Computed values

We ran PBE on monoclinic PbZn2As (space group Pm) and found that its ⟨dNN⟩ (As site, 7-fold coordination) is 2.774 Å.